SrAu3Si in P4/nmm
functional: DFT-r2SCAN
mass per unit volume: 10.95 g/cm³
energy relative to competing phases: -57 meV/atom
cohesive energy E_c: 3.95 eV/atom
total DOS at the Fermi energy: 0.42 per eV per atom

rocksalt MnS
functional: DFT-r2SCAN
mass per unit volume: 4.19 g/cm³
energy relative to competing phases: 45 meV/atom
cohesive energy E_c: 4.17 eV/atom
measured: density = 4.05 g/cm³ (298 K), cohesive energy = 4.03 eV per atom